| compound | space group | case | theory | result |
|---|---|---|---|---|
| Zr3Fe2Cu(110) surface | No. 123 | 6.6 Å film | DFT-LDA | density of states within about 0.2 eV of the Fermi energy 0.891 states/eV per atom |
| Mg5Zn3O8 | P3m1 | - | HSEsol | calculated maximum gap around the Fermi energy 3.460 eV; calculated highest occupied to lowest unoccupied eigenvalue gap 3.460 eV |